Simulation summary

* zb-ZnS(110) with one H$_{2}$S per outermost Zn, 1/3 dissociated into SH + H, surface S atom (bonded to Zn, and to W of the adsorbate; accepting 2 H bonds from S; 0.2 Å below the adsorbate-free surface's top heavy atom) beside the adsorbed product of the step S-H* + WF6 → S-WF5* + HF, adsorbed at an areal density of 0.82/nm²: r2SCAN ΔSCF on r2SCAN+rVV10 geometries (remark: its lab check passed, but had no case like this; the surface is metastable, as it has a lower form; the product may have lower forms; less sure, as electrons probably drifted into a level that the hole pulls down) S 2p3/2 binding energy (referenced to the vacuum level of the adsorbate-free surface, calibrated to one measured line) 166.62 eV, S 2p3/2 binding energy shift relative to the substrate peak 0.26 eV, final-state contribution to the S 2p3/2 core-level shift relative to the substrate peak 0.29 eV
* bare cubic TaN(100), distorted, S atom (bonded to H and C, and to Ta of the surface) of intact adsorbed BuSH, coverage 0.65 per nm²: RPBE ΔSCF on r2SCAN+rVV10 geometries (remark: its lab check passed, but had no case like this; the thin slab distorts; the surface is metastable, as it has a lower form; the slab is probably too thin, so it may be 0.4 eV off) S 2p3/2 binding energy (referenced to the Fermi level, calibrated to one measured line) 164.40 eV
* Ge(100)-(2×1), with one SH and one H on each dimer, and every SH on the same side of the row, surface S atom (bonded to Ge, and to Hf of the adsorbate; accepting an H bond from S; 0.1 Å below the adsorbate-free surface's top heavy atom) beside the adsorbed product of the step S-H* + HfCl4 → S-HfCl3* + HCl, coverage 0.78 per nm²: r2SCAN ΔSCF on r2SCAN+rVV10 geometries (remark: its lab check passed, but had no case like this; the product may have lower forms) S 2p3/2 binding energy (referenced to the vacuum level of the adsorbate-free surface, calibrated to one measured line) 166.25 eV
* pristine monoclinic HfO$_{2}$($\bar{1}$11), S atom (in ClOS; bonded to O and Cl, and to O of the surface) of reacted SOCl2 (split into ClOS (on Hf and O) and Cl (on Hf)), adsorbed at an areal density of 0.76/nm²: HSE06 ΔSCF on r2SCAN+rVV10 geometries (remark: its lab check passed, but had no case like this; other products may be lower; less sure, as electrons probably drifted into a level that the hole pulls down) S 2p3/2 binding energy (referenced to the vacuum level of the adsorbate-free surface, calibrated to one measured line) 173.11 eV